First-principles data

## amorphous GaZnO_x (Ga/Zn = 5/1), O atom (bonded to 2 Ga and 1 Zn; 2.76 Å from the defect) at interstitial H (charge +1; as a hydroxyl; nearest metals Ga at 2.4 Å, Zn at 2.4 Å, Ga at 2.6 Å, Ga at 3.1 Å and Ga at 3.2 Å)
DFT (r2SCAN) results
remark: not checked against measurements; a learned potential made the glass; without the cell's charged background, about 0.2 eV higher per unit of positive charge; with the core hole its sign may differ
ΔEB(O 1s, initial state) with respect to the pristine-film O average: 0.15 eV
initial-state O 1s core-level binding energy shift relative to the same atom in the defect-free structure: 0.31 eV

## amorphous InGaZnO4 with a low mass density of 5.53 g cm⁻³, O atom (bonded to 2 Ga and 1 Zn; 3.44 Å from the defect) at interstitial H (charge -1; as a hydroxyl; nearest metals Zn at 2.4 Å, Zn at 2.4 Å, Ga at 2.5 Å, In at 2.9 Å and Ga at 2.9 Å)
DFT (r2SCAN) results
remark: not checked against measurements; a learned potential made the glass; metals trap two of the electrons, and in HSE06 such forms are almost never as stable as charge +1; includes a lasting rearrangement of the glass; without the cell's charged background, about 0.2 eV higher per unit of positive charge; with the core hole its sign may differ
ΔEB(O 1s, initial state) with respect to the pristine-film O average: -0.21 eV
initial-state O 1s core-level binding energy shift relative to the same atom in the defect-free structure: -0.01 eV

## amorphous 2:1:2 indium-gallium-zinc oxide, O atom (bonded to 2 In and 1 Zn; 3.83 Å from the defect) at interstitial H (charge -1; as H on metal; nearest metals Zn at 1.7 Å, Zn at 1.7 Å, In at 2.7 Å, In at 3.2 Å and Zn at 3.4 Å)
DFT (r2SCAN) results
remark: not checked against measurements; a learned potential made the glass; usually not the lowest form at this charge; without the cell's charged background, about 0.2 eV higher per unit of positive charge; with the core hole its sign may differ
ΔEB(O 1s, initial state) with respect to the pristine-film O average: -0.56 eV
initial-state O 1s core-level binding energy shift relative to the same atom in the defect-free structure: -0.02 eV

## amorphous InGaO_x (In/Ga = 3/1), O atom (bonded to 2 In and 1 Ga; 3.28 Å from the defect) at interstitial H (charge +1; as a hydroxyl; nearest metals In at 2.6 Å, In at 2.7 Å, In at 2.8 Å, Ga at 2.9 Å and In at 3.5 Å)
DFT (r2SCAN) results
remark: not checked against measurements; a learned potential made the glass; without the cell's charged background, about 0.2 eV higher per unit of positive charge; with the core hole its sign may differ
ΔEB(O 1s, initial state) with respect to the pristine-film O average: -0.11 eV
initial-state O 1s core-level binding energy shift relative to the same atom in the defect-free structure: 0.06 eV

## amorphous 3:1:2 indium-gallium-zinc oxide, O atom (bonded to 2 In and 1 Zn; to 3 In without the defect; 3.88 Å from the defect) at an O vacancy holding two H (charge +2; as one H on metal and a hydroxyl; the missing O was bonded to 1 In, 1 Ga and 2 Zn; nearest metals Zn at 1.7 Å, Ga at 2.0 Å, Zn at 2.1 Å, In at 3.0 Å and Ga at 3.4 Å)
DFT (r2SCAN) results
remark: not checked against measurements; a learned potential made the glass; includes a lasting rearrangement of the glass; without the cell's charged background, about 0.2 eV higher per unit of positive charge; with the core hole its sign may differ
ΔEB(O 1s, initial state) with respect to the pristine-film O average: -0.28 eV
initial-state O 1s core-level binding energy shift relative to the same atom in the defect-free structure: 0.20 eV

## amorphous 2:1:1 indium-gallium-zinc oxide, O atom (bonded to 1 In, 1 Ga and 1 Zn; 2.45 Å from the defect) at interstitial H (charge -1; as H on metal; nearest metals Zn at 1.6 Å, Ga at 1.8 Å, In at 3.0 Å, In at 3.2 Å and Zn at 3.3 Å)
DFT (r2SCAN) results
remark: not checked against measurements; a learned potential made the glass; usually not the lowest form at this charge; without the cell's charged background, about 0.2 eV higher per unit of positive charge; with the core hole its sign may differ
ΔEB(O 1s, initial state) with respect to the pristine-film O average: -0.36 eV
initial-state O 1s core-level binding energy shift relative to the same atom in the defect-free structure: -0.28 eV

## amorphous In-Ga-Zn oxide (In:Ga:Zn = 1:4:1), O atom (bonded to 3 Ga; to 2 In and 1 Ga without the defect; 2.61 Å from the defect) at interstitial H (charge -1; as a hydroxyl; nearest metals Ga at 2.4 Å, Ga at 2.5 Å, In at 2.6 Å, Ga at 2.7 Å and In at 2.9 Å)
DFT (r2SCAN) results
remark: not checked against measurements; a learned potential made the glass; metals trap two of the electrons, and in HSE06 such forms are almost never as stable as charge +1; includes a lasting rearrangement of the glass; without the cell's charged background, about 0.2 eV higher per unit of positive charge; with the core hole its sign may differ
ΔEB(O 1s, initial state) with respect to the pristine-film O average: -0.34 eV
initial-state O 1s core-level binding energy shift relative to the same atom in the defect-free structure: -0.43 eV

## amorphous 1:1:4 indium-gallium-zinc oxide, O atom (bonded to 1 In and 2 Zn; 2.63 Å from the defect) at an O vacancy (charge +2; the missing O was bonded to 1 In and 3 Zn; nearest metals In at 2.0 Å, Zn at 2.4 Å, Zn at 2.4 Å, Zn at 2.5 Å and Zn at 3.1 Å)
DFT (r2SCAN) results
remark: not checked against measurements; a learned potential made the glass; without the cell's charged background, about 0.2 eV higher per unit of positive charge; with the core hole its sign may differ
ΔEB(O 1s, initial state) with respect to the pristine-film O average: -0.28 eV
initial-state O 1s core-level binding energy shift relative to the same atom in the defect-free structure: 0.36 eV

## amorphous 1:2:1 indium-gallium-zinc oxide, O atom (bonded to 1 In and 2 Ga; 2.78 Å from the defect) at an O vacancy holding one H (charge -1; as H on metal; the missing O was bonded to 1 In, 2 Ga and 1 Zn; nearest metals Zn at 1.8 Å, In at 2.2 Å, Ga at 2.4 Å, Ga at 3.1 Å and Zn at 3.4 Å)
DFT (r2SCAN) results
remark: not checked against measurements; a learned potential made the glass; it may ionize in a larger cell; metals trap two of the electrons, and in HSE06 such forms are almost never as stable as charge +1; without the cell's charged background, about 0.2 eV higher per unit of positive charge; with the core hole its sign may differ
ΔEB(O 1s, initial state) with respect to the pristine-film O average: -0.14 eV
initial-state O 1s core-level binding energy shift relative to the same atom in the defect-free structure: -0.33 eV

## amorphous InZnO_x (In/Zn = 1/1), O atom (bonded to 1 In and 3 Zn; 3.32 Å from the defect) at interstitial H (charge -1; as H on metal; nearest metals In at 1.8 Å, Zn at 2.3 Å, Zn at 2.7 Å, Zn at 2.9 Å and Zn at 3.0 Å)
DFT (r2SCAN) results
remark: not checked against measurements; a learned potential made the glass; usually not the lowest form at this charge; includes a lasting rearrangement of the glass; without the cell's charged background, about 0.2 eV higher per unit of positive charge; with the core hole its sign may differ
ΔEB(O 1s, initial state) with respect to the pristine-film O average: 0.10 eV
initial-state O 1s core-level binding energy shift relative to the same atom in the defect-free structure: 0.03 eV

## amorphous 10:1:1 indium-gallium-zinc oxide, O atom (bonded to 3 In; to 3 In and 1 Zn without the defect; 1.62 Å from the defect) at an O vacancy (charge +2; the missing O was bonded to 3 In; nearest metals In at 2.3 Å, In at 2.3 Å, In at 2.5 Å, In at 3.1 Å and In at 3.2 Å)
DFT (r2SCAN) results
remark: not checked against measurements; a learned potential made the glass; without the cell's charged background, about 0.2 eV higher per unit of positive charge; with the core hole its sign may differ
ΔEB(O 1s, initial state) with respect to the pristine-film O average: -0.04 eV
initial-state O 1s core-level binding energy shift relative to the same atom in the defect-free structure: -0.30 eV

## amorphous 4:2:3 indium-gallium-zinc oxide, O atom (of a hydroxyl; neighbours Zn at 1.98 Å (which has 4 O), Zn at 2.05 Å (4 O), Zn at 2.06 Å (4 O); H at 0.989 Å; 0.99 Å from the defect) at interstitial H (charge +1; as a hydroxyl; nearest metals Zn at 2.3 Å, Zn at 2.4 Å, Zn at 2.8 Å, In at 2.9 Å and Zn at 2.9 Å)
DFT (r2SCAN) results
remark: not checked against measurements; a learned potential made the glass; without the cell's charged background, about 0.2 eV higher per unit of positive charge; with the core hole its sign may differ
ΔEB(O 1s, initial state) with respect to the pristine-film O average: 0.65 eV
initial-state O 1s core-level binding energy shift relative to the same atom in the defect-free structure: 1.03 eV

## amorphous In-Ga oxide (In:Ga = 2:1), O atom (bonded to 3 In and 1 Ga; 3.37 Å from the defect) at an O vacancy (charge 0; the missing O was bonded to 3 In and 1 Ga; nearest metals In at 1.7 Å, In at 2.0 Å, Ga at 2.2 Å, In at 2.7 Å and Ga at 3.3 Å)
DFT (r2SCAN) results
remark: not checked against measurements; a learned potential made the glass; includes a lasting rearrangement of the glass; with the core hole its sign may differ
ΔEB(O 1s, initial state) with respect to the pristine-film O average: 0.34 eV
initial-state O 1s core-level binding energy shift relative to the same atom in the defect-free structure: -0.20 eV

## amorphous 5:1:3 indium-gallium-zinc oxide, O atom (bonded to 1 In and 3 Zn; 3.78 Å from the defect) at interstitial H (charge -1; as H on metal; nearest metals In at 1.8 Å, In at 2.3 Å, In at 2.4 Å, Zn at 2.7 Å and In at 3.4 Å)
DFT (r2SCAN) results
remark: not checked against measurements; a learned potential made the glass; usually not the lowest form at this charge; includes a lasting rearrangement of the glass; without the cell's charged background, about 0.2 eV higher per unit of positive charge; with the core hole its sign may differ
ΔEB(O 1s, initial state) with respect to the pristine-film O average: 0.27 eV
initial-state O 1s core-level binding energy shift relative to the same atom in the defect-free structure: 0.04 eV

## amorphous 1:3:6 indium-gallium-zinc oxide, O atom (bonded to 1 In, 1 Ga and 2 Zn; 2.57 Å from the defect) at an O vacancy (charge 0; the missing O was bonded to 1 In, 2 Ga and 1 Zn; nearest metals Ga at 1.6 Å, Ga at 1.7 Å, Zn at 1.8 Å, In at 2.8 Å and Ga at 3.2 Å)
DFT (r2SCAN) results
remark: not checked against measurements; a learned potential made the glass; with the core hole its sign may differ
ΔEB(O 1s, initial state) with respect to the pristine-film O average: -0.20 eV
initial-state O 1s core-level binding energy shift relative to the same atom in the defect-free structure: -0.05 eV